Compound & Case & Method & Remark & Result \\
\hline
α-cristobalite SiO2(101) with 4.9 single silanols per nm² & band of the bend of OH bonded to Si (mixed with the Si-O stretch of OH bonded to Si; one mode per cell) at the reacting site before the step O-Hf(OMe)3* + H2S → O-Hf(OMe)2(SH)* + MeOH (earlier: Hf(OMe)4 monomer binds at O-H and loses OMe as MeOH), 1.6 nm² cell & PBEsol & not checked against measurements; rough, from few k-points & absolute IR intensity A per cell (E ∥ surface, both directions summed) 170 km/mol \\
Si(001)-2×1 with adsorbed H on all spectator sites & band of the rock of GeH3 bonded to Ge (2 modes per cell) at the reacting site before the step GeH3* → GeH* + H2(g) (at the two atoms of one dimer (Ge-GeH3 and Ge-H)), 2.4 nm² per periodic cell & rev-vdW-DF2 & not checked against measurements & IR intensity per cell with the field normal to the surface 1.1 km/mol \\
bare W(110) surface & band of the C-C stretch of C bonded to three C and Ru (mixed with the antisymmetric deformation of CH3 bonded to C; one mode per cell) at the reacting site after the step Ru(dmbd)(CO)3 → Ru(dmbd)(CO)2* + CO* (dmbd = 2,3-dimethylbutadiene), 1.1 nm² per periodic cell & r2SCAN+rVV10 & not checked against measurements; the product may have lower forms & IR intensity per cell with the field normal to the surface 5.5 km/mol \\
OH-terminated amorphous InGaZnO$_{4}$ (6.9 OH nm⁻²) & band of the bend of OH bonded to two Zn (one mode per cell) at the reacting site after the step O-H* + WF6 → O-WF5* + HF, 1.2 nm² per periodic cell & PBEsol & not checked against measurements; one small patch, and a learned potential made the glass; the product may have lower forms & IR intensity per cell with the field normal to the surface 11 km/mol \\
(2×2)-O/Ir(111), 0.25 ML in fcc hollow sites & band of the rock of CH2 bonded to C and Ir (mixed with the skeletal bend at C bonded to three C and Pt; one mode per cell) at the reacting site after the step Pt(MeCp)Me3 → C9H15Pt* + H* (Pt(MeCp)Me3 dissociates at a C-H bond of the ring's methyl), 1.0 nm² per periodic cell & r2SCAN+rVV10 & not checked against measurements; the product may have lower forms; less sure, as it couples to atoms that were held & IR intensity per cell with the field normal to the surface 0.1 km/mol \\
β-Si$_{3}$N$_{4}$(10$\bar{1}$0) with 4.5 NH$_{2}$/nm² and 4.5 NH/nm² & band of the symmetric C-H stretch of CH3 bonded to N (the higher in wavenumber of 2 such; 3 modes per cell) at the reacting site after the step N-H* + Hf(NMe2)4 → N-Hf(NMe2)3* + HNMe2, 1.3 nm² per periodic cell & PBEsol & not checked against measurements; the product may have lower forms; rough, from few k-points & absolute IR intensity A per cell (E ∥ surface, both directions summed) 310 km/mol \\
O/Ru(0001) at θ = 1/4 ML, hcp hollow sites, (2×2) & band of the antisymmetric N-C stretch of CH3 bonded to N (mixed with the rock of CH3 bonded to N; the higher in wavenumber of 2 such; 2 modes per cell) at the reacting site after the step Hf(NMe2)4 → Hf(NMe2)3* + NMe2*, 1.0 nm² per periodic cell & rev-vdW-DF2 & not checked against measurements; the product may have lower forms & IR intensity per cell with the field normal to the surface 5.8 km/mol \\
bare Mo(110) & band of the wag of CH2 bonded to C and S (mixed with the rock of CH3 bonded to C; one mode per cell) at the reacting site after the step EtSH → SEt* + H* (EtSH dissociates at a bond to H), 1.1 nm² cell & r2SCAN+rVV10 & not checked against measurements; the product may have lower forms & IR intensity per cell with the field normal to the surface 8.4 km/mol \\
clean Si$_{0.5}$Ge$_{0.5}$(001)-2×1 & band of the Si-B stretch of BH2 bonded to Si (one mode per cell) at the reacting site after the step BH3(g) → BH2* + H* (at the two atoms of one dimer (bare Si and bare Si)), 2.5 nm² per periodic cell & rev-vdW-DF2 & not checked against measurements; the product may have lower forms & IR intensity per cell with the field normal to the surface 0.7 km/mol \\
($\bar{1}$11) facet of monoclinic HfO$_{2}$ hydroxylated to 2.3 terminal and 2.3 bridging OH sites per nm² & band of the symmetric Mo-O stretch of O bonded to Hf and Mo (one mode per cell) at the reacting site before the step O-MoO2Cl* + H2O → O-MoO2(OH)* + HCl (earlier: MoO2Cl2 binds at O-H and loses Cl as HCl), 1.3 nm² per periodic cell & PBEsol & not checked against measurements & IR intensity per cell with the field normal to the surface 51 km/mol \\
bare (0001) surface of α-Al$_{2}$O$_{3}$ & band of the antisymmetric N-C stretch of CH3 bonded to N (the lower in wavenumber of 2 such; one mode per cell) at the reacting site after the step SiMe2(NMe2)2 → SiMe2(NMe2)* + NMe2*, 1.4 nm² per periodic cell & PBEsol & not checked against measurements; other bonds also changed, which the equation doesn't show; the product may have lower forms & IR intensity per cell with the field normal to the surface 0.0 km/mol \\